Calculated properties

Calculations on K$_{2}$B$_{4}$BiPO$_{12}$ (No. 2) with PBEsol yield an energy of mixing from KB2BiO6 and KB2PO6 in the R-3 structure of 22.82 meV/atom.